Simulation summary

Crystal & Space group & System & Functional & Remark & Result \\
\hline
Ca$_{3}$PClIBr & Pmmm, No. 47 & - & DFT (r2SCAN) & - & atomic volume 29.8 Å³ per atom \\
monoclinic scandium oxide & - & point defect Y$_{\mathrm{Sc}}$ (site 2 of 3), 1-in-18 replacement & DFT (r2SCAN) & - & lattice parameter a 13.28 Å; unit-cell parameter b 3.210 Å; lattice constant c 8.043 Å; average bond length at the dopant site (6 nearest neighbors) 2.255 Å; volumetric strain based on volume per atom 1.426 % \\
In6AlP5Sb2 & P1 & - & DFT (LDA) & - & calculated highest occupied to lowest unoccupied eigenvalue gap 0.041 eV \\
HfNi$_{2}$Cu & I4/mmm, No. 139 & - & PET-OMat-S (machine-learned potential) & without LO-TO splitting & ω$_{max}$(Γ) 212 cm-1 \\
TiV5Pd2 & P-4m2 & Mo substituting for Ti, 1 in 4 & SevenNet-0 (machine-learned potential) & - & substitutional energy 0.27 eV \\
α-NiMoO4 & C2/m & Si substituting for Ni (site 2 of 2), 1 in 4 & DFT-PBEsol & - & net spin magnetisation per cell 4 Bohr magnetons; highest spin magnetic moment among all atomic sites 1.253 Bohr magnetons \\
MnFe$_{3}$Co$_{2}$ & Cmmm, No. 65 & - & DFT (r2SCAN) & - & heat of formation -0.11 eV per atom \\
V$_{5}$W$_{4}$Ru & - & thin film exposing the (101) face, thickness ≈ 9 Å, indexed as {510} in the underlying cubic cell, Nb substituted for the outermost V & hybrid DFT (HSE06) & - & calculated energy band gap 0.00 eV \\
Y$_{2}$FeAl$_{6}$ & Fm$\bar{3}$m, No. 225 & - & DFT-PBEsol & doubtful & electronic density of states near the Fermi level (within about 0.4 eV) 0.551 states/eV per atom; spin polarization ratio near the Fermi energy -10.92 %; highest spin magnetic moment among all atomic sites 0.369 Bohr magnetons; M$_{orb}$ for the most magnetic atomic species 0.018 Bohr magnetons \\
LiMgPdSn & F$\bar{4}$3m, No. 216 & (110) facet, t$_{film}$ = 9.1 Å & DFT-PBEsol & - & electronic density of states near the Fermi level (within about 0.2 eV) 0.333 states/eV per atom \\
Hf$_{2}$N$_{2}$Se & Immm, No. 71 & - & DFT-PBEsol & without LO-TO splitting & ω$_{max}$(Γ) 668 cm-1 \\
CaSnP$_{2}$O$_{8}$ & C2/m, No. 12 & - & AK13 & doubtful & direction-averaged hole mass m$_{h}$ (harmonic mean) 2.429 mₑ \\
Y$_{3}$Au$_{2}$Zn & P4/mmm, No. 123 & (110) facet, t$_{film}$ = 10.1 Å & HSEsol & - & work function Φ 3.51 eV \\
Ca$_{2}$Pt$_{4}$ZnSn$_{3}$ & C222, No. 21 & point defect Al$_{\mathrm{Sn}}$ (4-fold site), 1-in-9 replacement & DFT-PBEsol & - & electronic density of states near the Fermi level (within about 0.4 eV) 0.492 states/eV per atom \\
W$_{4}$Mn & I4/m, No. 87 & (100) facet, t$_{film}$ = 10.3 Å & DFT-PBEsol & doubtful & electronic density of states near the Fermi level (within about 0.2 eV) 0.877 states/eV per atom; spin polarization ratio near the Fermi energy -17.63 %; highest spin magnetic moment among all atomic sites 2.161 Bohr magnetons \\
VNi4Ga & P-1 & - & DFT (r2SCAN) & - & Debye temperature derived from elastic moduli 439.6 K \\